Computed values

hexagonal perovskite Ba₅Nb₄O₁₅(0001) on a SiO₂(101) (I-42d) substrate | r²SCAN+rVV10 | shortest distance across 2.73 Å | interface dipole -1.04 eV
hexagonal La(0001) on a hexagonal SrIn₂P₂(0001) substrate | r²SCAN+rVV10 | shortest distance across 3.21 Å | interface dipole -0.782 eV
Zr(0001) on NaCl(001) (rock salt structure) | r²SCAN+rVV10 | spacing 3.09 Å
3C-Ag(111) on a rhombohedral MgPSe₃(0001) substrate | r²SCAN+rVV10 (remark: this method failed a lab check: work of separation) | work of separation 0.473 J/m²
I4/mmm XeF2(110) on P63/mmc WSe2(0001) | r²SCAN+rVV10 with HSE06 band edges | valence offset (film less substrate) -2.90 eV | conduction offset (film less substrate) -0.433 eV
Fm-3m Au(100) on P21/c NdS2(100) | r²SCAN+rVV10 | shortest distance across 2.49 Å | interface dipole 0.276 eV
orthorhombic In₄Se₃(010)/hexagonal SrCuAs(10-10) heterostructure | r²SCAN+rVV10 with HSE06 band edges | valence offset (film less substrate) -0.940 eV | conduction offset (film less substrate) -0.841 eV
P63/mcm Ti5Si3(10-10) on C2/m As2Te3(001) | r²SCAN+rVV10 with HSE06 band edges (remark: this method failed a lab check: a barrier's change between two metals on one substrate) | electron barrier 0.0408 eV | hole barrier 0.624 eV
film of Ni on InP(100) | r²SCAN with HSE06 band edges (remark: this method failed a lab check: a barrier's change between two contacts on one III–V crystal; this method failed a lab check: a barrier's change between two nitrides or other such compounds on Si or Ge) | electron barrier 0.309 eV | hole barrier 1.03 eV; vs expt.: Ni on InP: Schottky barrier for electrons 0.32 eV (single crystal, (110) face, n-type, clean UHV-cleaved surface, I-V), Schottky barrier for holes 0.9 eV ((100) face, 300 K, p-type, chemically etched surface, I-V)
monolayer GeS/NiAl(110) interface | r²SCAN+rVV10 (remark: the sheet didn't stay whole) | unrelaxed work of separation 1.14 J/m² | spacing 2.44 Å | work function of the contact 4.89 eV | change of vacuum level on adding the sheet -0.281 eV
cubic LaPd₃(110) on an oP₁₀-CrB₄(001) substrate | r²SCAN+rVV10 | work of separation 3.35 J/m² | shortest distance across 2.12 Å | contact potential -0.673 eV
tetragonal TaRu(110) on a wurtzite-derived Mg₂PN₃(100) substrate | r²SCAN+rVV10 (remark: this method failed a lab check: work of separation) | work of separation 2.10 J/m²
orthorhombic NiGe(001) on a cubic CdTe(100) substrate | r²SCAN+rVV10 (remark: this method failed a lab check: work of separation) | work of separation 1.13 J/m²
β-Al₀.₇₅In₀.₂₅GaO₃–β-Al₀.₅In₀.₅GaO₃ heterointerface, coherently strained to (010)-oriented β-AlIn₀.₅Ga₀.₅O₃ | a dielectric-dependent hybrid + spin-orbit coupling (remark: this method failed a lab check: barrier for holes) | hole barrier from the first layer into the second -0.198 eV
hexagonal AcCl₃(10-10) on a hexagonal WSe₂(0001) substrate | r²SCAN+rVV10 | work of separation 0.178 J/m² | shortest distance across 3.34 Å | interface dipole 0.0899 eV
MnNi₂ in #71, (130) facet | r2SCAN meta-GGA | surface energy 2.10 J/m2
monoclinic Ni₃Sn₄(001) on a fcc Cu(110) substrate, fit 2 | r²SCAN+rVV10 | work of separation 2.44 J/m² | shortest distance across 2.31 Å | contact potential -0.134 eV
CaZn₂ in #74, (010) facet | r2SCAN meta-GGA | surface energy 0.97 J/m2
β-Al₀.₂₅In₀.₂₅Ga₁.₅O₃–β-Al₀.₅Ga₁.₅O₃ heterointerface, coherently strained to (−201)-oriented β-Ga₂O₃ | a dielectric-dependent hybrid + spin-orbit coupling (remark: this method failed a lab check: barrier for holes) | hole barrier from the first layer into the second 0.101 eV
trigonal AgScSe₂(0001)/rhombohedral RbTbS₂(0001) heterostructure | r²SCAN+rVV10 with HSE06 band edges (remark: 4f levels left out) | valence offset (film less substrate) 1.36 eV | conduction offset (film less substrate) -0.416 eV
body-centered cubic Ta(110) on an orthorhombic AgCu₂PS₄(110) substrate | r²SCAN+rVV10 | shortest distance across 2.36 Å | interface dipole -0.0772 eV
tetragonal InGaAs₂(100) [zincblende (110)]/cubic Ge(110) heterostructure | r²SCAN+rVV10 with HSE06 band edges | valence offset (film less substrate) -0.444 eV | conduction offset (film less substrate) -0.556 eV
cubic TaN(100) on a tetragonal RbAlF₄(100) substrate, fit 2 | r²SCAN+rVV10 | shortest distance across 2.18 Å | interface dipole 1.27 eV
SnSe/WSi₂N₄ vdW heterojunction | r²SCAN+rVV10 with HSE06 band edges | electron barrier from the lower sheet into the upper -0.134 eV